Simulation summary

* SiH₂Cl₂* → SiHCl₂* + H* on the Sc/Si-terminated ScSi(010) surface (lattice constants c < a < b): harmonic transition-state theory on r²SCAN+rVV10//rev-vdW-DF2 (remark: the same calculation in rev-vdW-DF2 missed its lab check on barriers; a much lower path may exist; it probably has a faster way to split; DFT didn't follow the whole path; a reactant or product has no intact minimum) log10 k_fwd (s⁻¹) at 200 °C -5.4, log10 k_fwd (s⁻¹) at 300 °C -2.2, log10 k_fwd (s⁻¹) at 400 °C 0.1, log10 of the reactive sticking probability at 300 °C 0.0
* Nb₄N₃ [#139], Mg_{Nb} defect, most stable of the symmetry-inequivalent sites, chemical-potential limits from the pure elements or the onset of spontaneous vacancies, other compounds neglected: RPBE on r²SCAN geometries (remark: not checked against measurements) Mg impurity formation energy in the Nb-rich limit, referenced to bulk Mg 0.18 eV, Mg impurity formation energy in the N-rich limit, referenced to bulk Mg -1.19 eV
* amorphous As2Se3, one NH3 molecule, at one cell's bottleneck, centred 2.09 Å from the nearest atom of the undisturbed glass, closest contact N to As 2.48 Å: r²SCAN+rVV10 (remark: not checked against measurements; a learned potential made the glass; a lower path may be missing) activation energy for permeation, from the gas phase to the top of the easiest path through the glass 0.12 eV, ZPE correction to the activation energy of permeation 0.09 eV
* Mo Σ7 (321)[1̄11] symmetric tilt GB (bcc) containing As, 0.93 nm² per solute atom: r2SCAN (remark: only its sign was checked against measurements) effect of solute on work of separation, per solute atom, Rice-Wang (positive = cohesion-enhancing, negative = embrittling), ground-state solute site on either fracture surface -1.77 eV, Δ(2γ_int), solute at its most stable site on either fracture surface -0.31 J/m²
* wurtzite Al₀.₇₅Sc₀.₂₅N doped with Zr (6.25% of cation sites), charge-compensated by cation vacancies (2.08% of cation sites), (0001) epitaxial film, biaxial strain of -2%, alloy modelled by one Al₃₂Sc₁₂Zr₃N₄₈ SQS, spatially uniform P reversal passing through hexagonal BN-like layers: r²SCAN+rVV10 volume per cation at the transition state 20.64 Å^3, saddle-point c/a ratio 1.441, computed band gap (at the transition state) 2.00 eV
* H-covered Ru(0001) (θ = 1 ML, fcc sites), C atom (in a molecule with no bond to the surface; bonded to 3 H and Si; one of 3 alike) of intact adsorbed SiMe3(NMe2), surface coverage 0.99 nm⁻²: r²SCAN ΔSCF on r²SCAN+rVV10 geometries (remark: not checked against measurements) initial-state contribution to ΔE_B(C 1s), referred to the vacuum level by adding the adsorbate-free slab's work function, relative to the C site with one Si and 3 H neighbors in (CH3)3SiN(CH3)2(g) 0.51 eV
* Mo3Si [Pm-3n], La migration by the vacancy mechanism, on Mo's site, paired with a vacancy of Mo: r2SCAN (remark: this method missed its lab check) activation energy for diffusion with a frozen-in vacancy concentration 1.83 eV
* titanium disilicide (TiSi₂) [#63], one P atom captured by the Ti monovacancy, nearest neighbors of P: 8 Si: PBEsol on rescaled r²SCAN geometries (remark: not checked against measurements; the lowest interstitial has a host atom off its site, which may take a high barrier to reach; in the undisturbed crystal it would dissolve less, bind to vacancies more strongly and perhaps move faster) binding energy E_b between the vacancy and the P interstitial (zero-point vibrations omitted, positive if binding is favourable) 3.03 eV, E_b(P–vacancy) for interstitial P (positive = bound, incl. r²SCAN ZPE) 3.03 eV
* clean anatase-TiO₂(101) slab, surface Ti atom (bonded to 5 O, and to I of the adsorbate; 0.8 Å below the adsorbate-free surface's top heavy atom) beside reacted SiH2I2 (split into H2ISi (on O and Ti) and I (on Ti)), surface coverage 0.86 nm⁻²: HSE06 ΔSCF on r²SCAN+rVV10 geometries (remark: its lab check passed, but had no case like this; other products may be lower; less sure, as electrons probably drifted into a level that the hole pulls down; less sure for a transition metal in a compound) Ti 2p3/2 BE shift from the substrate signal -0.29 eV
* gallium mononitride (GaN), P_{N}–Fᵢ, net magnetization 0 μB (q = +1), 1 μB (q = 0): HISS + one-dimensional multiphonon theory with HSE06 coupling (remark: one charge is never the lowest (negative U); one vibration describes it poorly; other routes probably dominate; such values missed their lab check badly, and real capture can be far faster) direct nonradiative multiphonon electron capture cross section at T = 300 K, initial charge state +1 1.3e-15 cm²
* tetragonal P42/nmc Hf₀.₅Zr₀.₅O₂ with Y substituting 12.5% of the cation sites and F substituting 6.25% of the anion sites, zero external stress, random alloy modelled by one Hf₁₄Zr₁₄Y₄O₆₀F₄ SQS: r²SCAN+rVV10 (remark: this method missed its lab check) energy relative to the polar o-phase (Pca2_1) 34.2 meV per formula unit
* H₃PO₄-mediated scission of the Si–O bond of Si(C₆H₅)(OH)₂-OSiH₃, a cluster model of a low-κ film or a silane monolayer, in water, 3 added explicit waters, c(etchant) = 1 mol/L, along the associative path: ωB97M-V/SMD//B3LYP-D4 (remark: this method missed its lab check) gas-phase electronic energy term in the Gibbs free energy barrier ΔG‡ at 25 °C -64.8 kJ mol⁻¹, ΔΔG‡_solv (continuum model, 25 °C) 65.2 kJ mol⁻¹, ZPE correction to the activation free energy at 25 °C 4.5 kJ mol⁻¹, thermal enthalpy part of the Gibbs energy barrier at 25 °C -3.8 kJ mol⁻¹, −TΔS‡ at 25 °C 64.9 kJ mol⁻¹
* wurtzite GaN co-doped with Ca (8.33% of cation sites) and Ti (8.33% of cation sites), film orientation (0001), 0% biaxial strain, Ga₄₀Ca₄Ti₄N₄₈ simulation cell, one quasi-random structure: LDA (remark: the same calculation in r2SCAN+rVV10 missed its lab check) optical dielectric constant normal to the c-axis 6.16, ε_∞ parallel to c 6.43
* gallium monoarsenide (GaAs) [#216], Si_Ga at the Ga core of the Frank partial bounding an intrinsic stacking fault, partial with b = 1/3⟨111⟩ bounding a (111) stacking fault, ξ ∥ ⟨110⟩, lowest-energy core of those found, 1 defect per 16.0 Å of line length: r2SCAN Si nearest-neighbour distance at the dislocation core (q = +1) 2.35 angstrom, Löwdin Q(Si), core site, charge state +1 0.27 e, core-centre distance of the minimum-energy site, charge +1 3.3 angstrom, excess Voronoi volume, in the undecorated dislocation core, of the lowest-energy site for defect charge +1 -2.9 %
* formation of Ga(NH₂)₂(NH₃)(OOH) and Ga(NH₂)₃(NH₃) from H₂O₂ and Ga(NH₂)₂(NH₃)(NHGa(NH₂)₂(NH₃)) in an aqueous medium, undissociated solutes at 1 mol L⁻¹ in pure water, no explicit solvent molecules: r²SCAN-D4/SMD//B3LYP-D4 (remark: checked against only a few measurements) Gibbs free energy of reaction at 25 °C -21.7 kJ mol⁻¹
* gaseous Ni(CO)(PF3), name: carbonyl(trifluorophosphine)nickel: binary-encounter-Bethe (BEB) theory on G0W0 levels//ωB97X-D3(BJ) (remark: not checked against measurements) Maxwellian electron-impact ionization rate coefficient at T_e = 2 eV 5.1e-16 m³/s, Maxwellian electron-impact ionization rate coefficient at T_e = 3 eV 3e-15 m³/s, Maxwellian electron-impact ionization rate coefficient at T_e = 5 eV 1.6e-14 m³/s, Maxwellian electron-impact ionization rate coefficient at T_e = 10 eV 7.8e-14 m³/s
* Mo₃Al [#223], Co in solid solution, element-rich limits at μ_i = μ_i(pure element) or where a vacancy formation energy reaches zero, other compounds neglected: r2SCAN (remark: this method missed its lab check; this route is in doubt) equilibrium E_a for Mo-vacancy-assisted diffusion from the ground-state site, Mo-rich 6.67 eV, Al-rich equilibrium activation enthalpy of diffusion via V_Mo, with its most stable site as the zero of energy 5.68 eV
* ZnEt2 adsorbed on bare tetragonal SrTiO3(001), SrO-ended, not dissociated, surface concentration 0.83E14 cm-2: r²SCAN+rVV10 (remark: the real surface's reconstruction is left out) total Bader charge summed over the adsorbate atoms, net of nuclear charge -0.17 e, vacuum level shift ΔE_vac due to adsorption 0.67 eV
* hydroxylated α-Al₂O₃(0001) surface with 15.3 bridging OH groups per nm², O atom (in a molecule with no bond to the surface; bonded to C and Si; one of 4 alike) of intact adsorbed Si(OEt)4, surface coverage 0.73 nm⁻²: r²SCAN on r²SCAN+rVV10 geometries Bader atomic charge q(O) in the electronic ground state -1.39 e, atoms-in-molecules (AIM) charge on O with the core vacancy present and its charge counted -0.78 e, adsorbate Bader electron gain in the core-hole state (overstates charge transfer) 0.05, peak-to-peak variation of the initial-state oxygen 1s shift among like atoms 0.32 eV
* amorphous InGaZnO₄, O atom (bonded to 1 In, 2 Ga and 1 Zn; 2.65 Å from the defect) at an O vacancy with one H 2.3 Å away (charge -1; as H on metal; the missing O was bonded to 3 In and 1 Ga; the metals nearest to the vacant site are In at 1.9 Å, In at 1.9 Å, Ga at 2.1 Å, In at 2.6 Å and Ga at 3.6 Å): r2SCAN (remark: such values missed their lab check; a learned potential made the glass; it may ionize in a larger cell; metals trap two of the electrons, and in HSE06 such forms are almost never as stable as charge +1) ¹⁷O C_Q 3.55 MHz, electric field gradient asymmetry parameter 0.20
* sublimation Ti2(C8H14NO2)2(OiPr)6(s) → Ti2(C8H14NO2)2(OiPr)6(g) (C8H14NO2 has SMILES COCCN=C(C)C=C(C)[O-]), molecular crystal, SG P1̄, 1 f.u./primitive cell, hypothetical structure modeled on the Zr analog: PBE0-D4//rev-vdW-DF2 (remark: the same calculation in rev-vdW-DF2 missed its lab check on differences between like compounds) static energy of sublimation ΔE_sub, phonons and molecular vibrations excluded 147.9 kJ mol⁻¹, heat of sublimation at 298 K 145.8 kJ mol⁻¹, static sublimation energy (D4 dispersion term only) 196.6 kJ mol⁻¹
* (OH + H)/AlN(101̄0) (one Al-OH bond per top Al, one N-H bond per top N), B atom (bonded to 3 Cl, and to O of the surface) of intact adsorbed BCl3, surface coverage 1.08 nm⁻²: PBEsol ΔSCF on r²SCAN+rVV10 geometries (remark: not checked against measurements; the surface is metastable, as it has a lower form; a bond of the surface opens) shift in B 1s core ionisation energy relative to boron attached to 3 Cl in BCl₃ gas -2.94 eV
* OH-terminated amorphous SiO₂ (4.1 OH nm⁻²), band of the antisymmetric Si-O stretch of O bonded to two Si (mixed with the rock of CH3 bonded to N; one mode per cell) at the reacting site after the step O-H* + SiMe3(NMe2) → O-SiMe2(NMe2)* + CH4, supercell cross-section 1.5 nm²: r²SCAN+rVV10 (remark: one small patch, and a learned potential made the glass; noisy force constants; the product may have lower forms) share of the assigned vibration in the band 72 %
* β-gallium sesquioxide [#12], Ce_{Ga} defect, octahedral Ga position, defect charge +1, N_defect = 1 x 10^20 cm^-3, carrier scattering of phonons omitted: HSE06 (partly with r²SCAN force constants) + T-matrix and Boltzmann transport (remark: the same calculation in r2SCAN missed its lab check on dopants that give free carriers; the defect's scattering is probably a little low) mean defect scattering rate of 1.5 THz phonons 17 ns⁻¹, mean defect scattering rate of 2 THz phonons 100 ns⁻¹, mean defect scattering rate of 3 THz phonons 110 ns⁻¹, mean defect scattering rate of 4 THz phonons 90 ns⁻¹, mean defect scattering rate of 6 THz phonons 86 ns⁻¹